First-principles data

Calculations on Al₂Se₅ in #12 (at 3 gigapascals) with rev-vdW-DF2 yield a directionally averaged hole effective mass (harmonic mean) of 0.758 m0. Calculations on Pd₄NiAgIn₆ in #139 with r²SCAN yield an average volume per atom of 17 Å³ per atom. Calculations on Cs₃H₂F in #71 with GGA-PBEsol yield a ΔE_f of -1.0 eV/atom. Calculations on TaPd6Zn in P4/mmm with GGA-PBEsol yield a C33 of 257.4 GPa, a C44 of 111.7 GPa, a Poisson's ratio (Voigt–Reuss–Hill average) of 0.326, a longitudinal wave velocity of the polycrystalline aggregate of 4.960 km/s, a transverse sound velocity v_t of the polycrystalline aggregate of 2.521 km/s and a θ_D from elastic constants of 344.1 K. Calculations on Co₄PtFe in #25 with HSE (remark: doubtful: it includes the strain energy of another functional's geometry) yield a ΔE_f of -0.2 eV/atom. Calculations on HfZr₂Zn₃ in #139 with GGA-PBEsol yield an average volume per atom of 18 Å³ per atom. With GGA-PBEsol, we obtain for BaZrO3 in I4/mcm (+2.25% shear strain between [100] and [001]) (remark: doubtful) a directionally averaged hole effective mass (harmonic mean) of 4.152 m0. Calculations on Zn₂PN₃ in #36 with PET-OMAD-S (machine-learned potential) yield an average volume per atom of 10 Å³ per atom. With HSE, we obtain for Y2Al3BN6 in R3 a calculated minimum direct band gap of 3.840 eV. Calculations on InGaTi5Sb7 in R3m with LDA (remark: doubtful: it includes the strain energy of another functional's geometry) yield a ΔE_f of 0.0 eV/atom. Calculations on RbPtO₆I in #163 with GGA-PBEsol (remark: doubtful) yield an electron effective mass m* of 1.16 m0. With r²SCAN, we obtain for Ga2PAs in P4/mmm a ΔE_f of 0.0 eV/atom.